Calculated properties

Na3Sr2EuBiAs2 (space group Amm2) by r2SCAN+rVV10 => effective DOS N_v (T = 300 K) 2.9e+20 cm⁻³, VB1–VB2 splitting in the spin channel of the VBM 0.00 eV, energy offset to the valence-band maximum of the other spin channel 0.78 eV
C7H5CuN3O2 (space group Pnma, no. 62) by r2SCAN+rVV10 => effective DOS N_v (T = 300 K) 2.1e+20 cm⁻³, VB1–VB2 splitting in the spin channel of the VBM 0.00 eV, energy offset to the valence-band maximum of the other spin channel 0.27 eV
double perovskite Sr2YMoO6 by r2SCAN+U => effective DOS N_v (T = 300 K) 1.4e+20 cm⁻³, VB1–VB2 splitting in the spin channel of the VBM 0.00 eV, energy offset to the valence-band maximum of the other spin channel 1.85 eV
K2UNp2S6 (potassium uranium neptunium sulfide) (space group C2/m, no. 12) by r2SCAN+rVV10 => effective DOS N_v (T = 300 K) 6.1e+20 cm⁻³, VB1–VB2 splitting in the spin channel of the VBM 0.08 eV, energy offset to the valence-band maximum of the other spin channel 0.03 eV
Na3Y2MnO6 (sodium yttrium manganese oxide) (space group C2/m, no. 12) by r2SCAN+U => effective DOS N_v (T = 300 K) 2.4e+20 cm⁻³, VB1–VB2 splitting in the spin channel of the VBM 1.30 eV, energy offset to the valence-band maximum of the other spin channel 1.37 eV
Na3LaU2Se6 (sodium lanthanum uranium selenide) (space group C2/m, no. 12) by r2SCAN+rVV10 => effective DOS N_v (T = 300 K) 5.3e+20 cm⁻³, VB1–VB2 splitting in the spin channel of the VBM 0.00 eV, energy offset to the valence-band maximum of the other spin channel 2.23 eV
La4MnSi3O13 (space group P6_3, no. 173) by r2SCAN+U => effective DOS N_v (T = 300 K) 1.3e+21 cm⁻³, VB1–VB2 splitting in the spin channel of the VBM 0.00 eV, energy offset to the valence-band maximum of the other spin channel 0.65 eV
Sc2V2O7 (scandium vanadium oxide) (space group C2/m, no. 12) by r2SCAN+U => effective DOS N_v (T = 300 K) 1.2e+20 cm⁻³, VB1–VB2 splitting in the spin channel of the VBM 0.07 eV, energy offset to the valence-band maximum of the other spin channel 2.62 eV
Co3TeO8 (space group P1) by r2SCAN+U => effective DOS N_v (T = 300 K) 5.1e+20 cm⁻³, VB1–VB2 splitting in the spin channel of the VBM 0.27 eV, energy offset to the valence-band maximum of the other spin channel 0.37 eV
CrPa(PO4)2 (space group C2/m, no. 12) by r2SCAN+U => effective DOS N_v (T = 300 K) 1.7e+21 cm⁻³, VB1–VB2 splitting in the spin channel of the VBM 0.68 eV
Cs2AgNp3S8 (cesium silver neptunium sulfide) (space group P1, no. 1) by r2SCAN+rVV10 => effective DOS N_v (T = 300 K) 6e+19 cm⁻³, VB1–VB2 splitting in the spin channel of the VBM 0.07 eV, energy offset to the valence-band maximum of the other spin channel 0.23 eV
HgV2(P2O7)2 (space group P-1, no. 2) by r2SCAN+U => effective DOS N_v (T = 300 K) 8.6e+20 cm⁻³, VB1–VB2 splitting in the spin channel of the VBM 0.04 eV, energy offset to the valence-band maximum of the other spin channel 1.97 eV
Y14Ge4O29F5 (space group P1, no. 1) by DFT-r2SCAN => effective DOS N_v (T = 300 K) 2e+20 cm⁻³, VB1–VB2 splitting in the spin channel of the VBM 0.08 eV, energy offset to the valence-band maximum of the other spin channel 0.23 eV
CoCm2(SO4)2(TeO3)2 (space group P-1, no. 2) by r2SCAN+U => effective DOS N_v (T = 300 K) 5.1e+20 cm⁻³, VB1–VB2 splitting in the spin channel of the VBM 0.07 eV, energy offset to the valence-band maximum of the other spin channel 0.09 eV
K2Cr2TiSe6 (potassium chromium titanium selenide) (space group C2/m, no. 12) by r2SCAN+rVV10 => effective DOS N_v (T = 300 K) 4.4e+19 cm⁻³, VB1–VB2 splitting in the spin channel of the VBM 0.00 eV, energy offset to the valence-band maximum of the other spin channel 0.07 eV
NbW3(PO4)6 (space group P1, no. 1) by r2SCAN+U => effective DOS N_v (T = 300 K) 8.3e+20 cm⁻³, VB1–VB2 splitting in the spin channel of the VBM 0.00 eV, energy offset to the valence-band maximum of the other spin channel 2.67 eV
BaPaMoO6 (space group P-31c) by DFT-r2SCAN => effective DOS N_v (T = 300 K) 8.5e+20 cm⁻³, VB1–VB2 splitting in the spin channel of the VBM 0.00 eV, energy offset to the valence-band maximum of the other spin channel 2.51 eV
CdNp4O12 (cadmium neptunium oxide) (space group P-1, no. 2) by DFT-r2SCAN => effective DOS N_v (T = 300 K) 6.5e+20 cm⁻³, VB1–VB2 splitting in the spin channel of the VBM 0.01 eV, energy offset to the valence-band maximum of the other spin channel 0.84 eV
Cs2RbGdF6 (cesium rubidium gadolinium fluoride) (space group Fm-3m, no. 225) by DFT-r2SCAN => effective DOS N_v (T = 300 K) 3.4e+21 cm⁻³, VB1–VB2 splitting in the spin channel of the VBM 0.00 eV, energy offset to the valence-band maximum of the other spin channel 0.92 eV
Cs2NaCmCl6 (space group Fm-3m, no. 225) by r2SCAN+rVV10 => effective DOS N_v (T = 300 K) 4.3e+20 cm⁻³, VB1–VB2 splitting in the spin channel of the VBM 0.00 eV, energy offset to the valence-band maximum of the other spin channel 0.54 eV
holmium chromate (space group I4_122, no. 98) by r2SCAN+U => effective DOS N_v (T = 300 K) 5.5e+20 cm⁻³, VB1–VB2 splitting in the spin channel of the VBM 0.00 eV, energy offset to the valence-band maximum of the other spin channel 2.09 eV
Rb3CeNp2S6 (rubidium cerium neptunium sulfide) (space group C2/m, no. 12) by r2SCAN+rVV10 => effective DOS N_v (T = 300 K) 8.4e+20 cm⁻³, VB1–VB2 splitting in the spin channel of the VBM 0.11 eV, energy offset to the valence-band maximum of the other spin channel 2.29 eV
NaTlV2Cl8 (sodium thallium vanadium chloride) (space group R-3, no. 148) by r2SCAN+U+rVV10 => effective DOS N_v (T = 300 K) 9e+20 cm⁻³, VB1–VB2 splitting in the spin channel of the VBM 0.00 eV, energy offset to the valence-band maximum of the other spin channel 1.65 eV
K3GdNb2O8 (space group P-3m1) by DFT-r2SCAN => effective DOS N_v (T = 300 K) 1.2e+21 cm⁻³, VB1–VB2 splitting in the spin channel of the VBM 0.00 eV, energy offset to the valence-band maximum of the other spin channel 0.00 eV